Simulation summary

Compound; Space group; Theory; Result
Hf₂PSe₂; R3̄m; the Boltzmann equation for a metal (r²SCAN, scaled by Ziman's formula, with PBEsol's spin-orbit correction); phonon-limited resistivity at 77 K from the Ziman formula (r2SCAN, including any spin-orbit correction) 10.14 μΩ cm
(100)-oriented Ti₈ON₃ surface; C2/m; r2SCAN; surface energy 2.3 J/m2